Calculated properties

crystal	symmetry	system	theory	remark	result	lab value
Ta2O5	P-1	-	rev-vdW-DF2	doubtful	hole conductivity effective mass (directional harmonic mean) 3.122 m_e	-
ScSiGeTaO8	I-4m2	+2.4% biaxial strain in the (001) plane, other dimensions held	r²SCAN+rVV10	-	hole conductivity effective mass (directional harmonic mean) 2.723 m_e	-
Cu₂BiSbS₂Cl₄	Amm2	-	AM05	doubtful	hole conductivity effective mass (directional harmonic mean) 1.290 m_e	-
LuVPO	Pmma	-	r2SCAN	-	hole conductivity effective mass (directional harmonic mean) 1.338 m_e; max. atomic spin moment ms 2.045 μ_B	-
InGa3P4	P-4m2	on the lattice of InAl3P4	LDA	-	hole conductivity effective mass (directional harmonic mean) 0.182 m_e	-
Ca₄H₆BrCl	C2/m	+3% strain along [010], no Poisson relaxation	MS0	-	hole conductivity effective mass (directional harmonic mean) 0.318 m_e	-
ZrSnPtS₆	P3m1	ε_biax = +0.5% in the (0001) plane	MVS	-	hole conductivity effective mass (directional harmonic mean) 1.948 m_e	-
CH₄N₂Se	P4/nmm	-	GLLB-SC	-	hole conductivity effective mass (directional harmonic mean) 2.011 m_e	-
Pb3CdS2Se2	R3m	-1.5% biaxial strain in the (11-20) plane	TASK	-	hole conductivity effective mass (directional harmonic mean) 0.325 m_e	-
Al₃B₂As₅	I4̄m2	-	r2SCAN	-	hole conductivity effective mass (directional harmonic mean) 0.278 m_e	-
Ba₄Bi₂S	I4/mmm	at 4.5 GPa	r²SCAN+D4	-	hole conductivity effective mass (directional harmonic mean) 0.532 m_e	-
t-ZrO₂	-	+2.25% shear deformation between [001] and [110]	GLLB-SC	doubtful	hole conductivity effective mass (directional harmonic mean) 2.145 m_e	-
Lu₂S₃	R3̄m	ε_biax = +1% in the (0001) plane	MS1	-	hole conductivity effective mass (directional harmonic mean) 0.867 m_e	-
SrB₂PtO₆	R3̄	ε_biax = -2.4% in the (0001) plane	r2SCAN	-	hole conductivity effective mass (directional harmonic mean) 2.400 m_e; ΔE vs. the undeformed cell 9.866 meV atom⁻¹; average in-plane normal stress (+ tensile, − compressive) -5.485 GPa	-
Ba₅BiAsO₂	Cm	-	r2SCAN	doubtful	hole conductivity effective mass (directional harmonic mean) 1.250 m_e	-
C₁₀H₂₂Cl₄Se₂Sn	C2/c	at 1 GPa	r²SCAN+D3(BJ)	doubtful	hole conductivity effective mass (directional harmonic mean) 5.630 m_e	-
KCd₂InS₄	I4̄2m	-	PBEsol	-	hole conductivity effective mass (directional harmonic mean) 0.560 m_e; Voigt–Reuss–Hill shear modulus 7.91 GPa; VRH-averaged elastic modulus E 22.04 GPa; C11 73.12 GPa; C12 46.00 GPa	-
In₂CS	I4̄2d	ε_[110] = +4.5%, uniaxial	GLLB-SC	-	hole conductivity effective mass (directional harmonic mean) 0.216 m_e	-
InO	Immm	-	PBEsol	-	hole conductivity effective mass (directional harmonic mean) 0.133 m_e; Voigt–Reuss–Hill shear modulus 24.47 GPa; VRH-averaged elastic modulus E 67.42 GPa; Hill-averaged Poisson ratio 0.378; polycrystalline P-wave velocity 4.564 km s⁻¹	-
Ga₃Al₂P₄As	R3m	(0001) biaxial strain, ε∥ = +1.5%, ε⊥ = 0	MS1	-	hole conductivity effective mass (directional harmonic mean) 0.252 m_e; ΔE vs. the undeformed cell 5.714 meV atom⁻¹; average in-plane normal stress (+ tensile, − compressive) 2.823 GPa	-
BaAl2Ti2O8	P-3	-	LDA+U	doubtful	hole conductivity effective mass (directional harmonic mean) 3.862 m_e	-
BaCaNH	P6₃mc	ε_[0001] = -1.2%, uniaxial	PBEsol	-	hole conductivity effective mass (directional harmonic mean) 1.776 m_e; ΔE vs. the undeformed cell 0.710 meV atom⁻¹; uniaxial stress (tension positive) -0.906 GPa	-
RbBrCl2	R-3m	-1% biaxial strain in the (0001) plane	rSCAN	-	hole conductivity effective mass (directional harmonic mean) 2.197 m_e	-
SrSnV2O8	P-3m1	-	r2SCAN	doubtful: the cell's symmetry or starting geometry may have kept it from a lower structure	hole conductivity effective mass (directional harmonic mean) 1.972 m_e	-
C9H11ClN2O	P-1	at 0.5 GPa	rVV10	doubtful	hole conductivity effective mass (directional harmonic mean) 1.726 m_e	-
Pb₃O₄	Pbam	ε_[100] = +0.5%, uniaxial	r²SCAN+rVV10	-	hole conductivity effective mass (directional harmonic mean) 0.460 m_e; ΔE vs. the undeformed cell 0.090 meV atom⁻¹; uniaxial stress (tension positive) 0.328 GPa	-
C9H7As3	P-1	-	r²SCAN+D3(BJ)	-	hole conductivity effective mass (directional harmonic mean) 1.721 m_e	-
TaNbI₆Br₂	C2	+1.5% strain along [010], no Poisson relaxation	HSE06+D3	doubtful	hole conductivity effective mass (directional harmonic mean) 0.807 m_e	-
C₁₀H₈Cl₂F₂N₂Pt	P1̄	at 0.5 GPa	HISS	doubtful	hole conductivity effective mass (directional harmonic mean) 8.458 m_e	-
MgLa2O4	Cmce	-	r2SCAN	-	hole conductivity effective mass (directional harmonic mean) 1.839 m_e	-
ordered Mg₀.₄Hg₀.₆S	I4̄m2	-	PBEsol	-	hole conductivity effective mass (directional harmonic mean) 0.279 m_e	-
wurtzite ZnSe	P63mc	+3% uniaxial strain along [11-20]	GLLB-SC	-	hole conductivity effective mass (directional harmonic mean) 0.348 m_e	unstrained ZnSe (phase not stated): hole mass 0.6 m_e (300 K, zincblende and wurtzite not distinguished)